BaAg₂HfSe₂S₂ (space group #5) by r2SCAN-L -> volume 27 Å³ per atom
Ac₂NOBr (space group #119) by PBEsol -> calculated band gap 0.9 eV
MgLaPt₂P₂ (space group #164), with the lattice vectors of MgLaNi₂P₂ by HSEsol -> lowest optical phonon at the zone centre (negative if imaginary) 84.07 cm⁻¹
KNaIn2Br4 (space group P2/m) by EV93 -> mean electronic relative permittivity 3.558, long-wavelength refractive index (mean over directions) 1.886
BaTaNO2 (space group P4mm) by HSE06 -> volume 14 Å³ per atom
GaN (space group #160), +1.6% biaxial strain parallel to (0001), zero out-of-plane strain by DD-PBE0 -> calculated band gap 2.9 eV [observed: unstrained GaN (P63mc): band gap 3.44 eV (direct)]
Sb₂OSeS (space group #1) by PBEsol -> energy of formation -0.6 eV per atom
GaAl₃Sb₄ (space group #115) by PBEsol -> lattice constant a 4.358 Å, lattice constant c 12.28 Å, density 4.539 g/cm³, mean distance to the nearest neighbour 2.664 Å